- Y17Bi6AlO36 (001) (P1): r2SCAN meta-GGA (remark: may be polar) surface energy σ 1.02 J/m2
- TaB (Cmcm), (001) surface: r2SCAN meta-GGA electron work function 3.60 eV; vs measured: TaB (Cmcm): work function = 2.9 eV
- Th2Co2In (P4/mbm): r²SCAN+rVV10 ΔH_f -0.25 eV per atom
- C8O4Se2 (Pnnm): HSE06 hybrid DFT theoretical direct gap E_g^dir 2.04 eV
- SrAl2O4 (Pnma): the study of doping limits (r²SCAN, against HSE06's band edges) E_C − E_F at the n-type doping limit 1.98 eV, E_F − E_V at the p-type doping limit 1.40 eV
- Mg4In5Ga (201) (P-1): r2SCAN meta-GGA surface energy σ 0.46 J/m2
- Mg16TeS15 (I-43m): r²SCAN, from the elastic constants longitudinal sound velocity v_l (polycrystalline average) 6.19 km s⁻¹, v_t (polycrystal) 3.04 km s⁻¹, Debye temperature (T_D) derived from the elastic tensor 351 K
- Ti2Zn2In (041) (Cmmm): r2SCAN meta-GGA surface energy σ 1.44 J/m2
- Ag2CuSbTe4 (I-42m), compare: mixture: DFT (PBEsol) DFT energy gap at the PBEsol level 0.00 eV
- Y2NS (R-3m): r2SCAN meta-GGA mass per unit volume 5.24 g/cm³, decomposition energy ΔE_d (compound minus competing phases) 9 meV per atom, cohesive energy of the solid 6.10 eV per atom, electronic DOS g(E_F) 0.31 per eV per atom
- Ru5Ir7 (11-2) (Cm): r2SCAN meta-GGA surface energy σ 3.10 J/m2
- Zn8Fe4SbO4(PO4)7 (P1): r²SCANh (remark: the magnetic order is undecided) highest magnetic moment on any atom 3.50 Bohr magnetons, saturation magnetization 0.29 T, lowest energy among non-FM spin configurations, referenced to FM 0.0 meV per magnetic atom